Calculated properties

| Compound | System | Theory | Remark | Result |
|---|---|---|---|---|
| amorphous InGaZnO_x (In/Ga/Zn molar ratio 5/1/3) | O atom (bonded to 2 In and 2 Zn; 3.20 Å from the defect) at interstitial H (charge -1; as a hydroxyl; nearest metals Zn at 2.6 Å, Zn at 2.6 Å, In at 2.6 Å, In at 2.6 Å and Ga at 2.7 Å) | r²SCAN | such values missed their lab check; a learned potential made the glass; metals trap two of the electrons, and in HSE06 such forms are almost never as stable as charge +1; includes a lasting rearrangement of the glass | ¹⁷O NMR quadrupolar coupling parameter C_Q -0.48 MHz; quadrupole asymmetry parameter η 0.43 |
| amorphous indium gallium oxide with an atomic In:Ga ratio of 1:5 | O atom (bonded to 1 In and 2 Ga at 1.82 to 2.16 Å), non-defective cell, melt-quench realization 7 | LAK on r2SCAN geometries | such values missed their lab check; a learned potential made the glass | ¹⁷O NMR quadrupolar coupling parameter C_Q 5.36 MHz |
| amorphous Ga-Zn oxide (Ga:Zn = 5:1) | O atom (bonded to 3 Ga; 3.42 Å from the defect) at an O vacancy (charge +2; the missing O was bonded to 3 Ga; nearest metals Ga at 2.0 Å, Ga at 2.2 Å, Ga at 2.2 Å, Ga at 3.1 Å and Ga at 3.6 Å) | HSE06 on r2SCAN geometries | such values missed their lab check; a learned potential made the glass | ¹⁷O NMR quadrupolar coupling parameter C_Q 5.03 MHz |
| amorphous gallium zinc oxide with an atomic Ga:Zn ratio of 2:1 | O atom (bonded to 2 Ga and 1 Zn; 3.02 Å from the defect) at interstitial H (charge -1; as a hydroxyl; nearest metals Zn at 2.3 Å, Ga at 2.4 Å, Ga at 2.5 Å, Zn at 2.6 Å and Ga at 3.3 Å) | LAK on r2SCAN geometries | such values missed their lab check; a learned potential made the glass; it may ionize in a larger cell; metals trap two of the electrons | ¹⁷O NMR quadrupolar coupling parameter C_Q 4.96 MHz |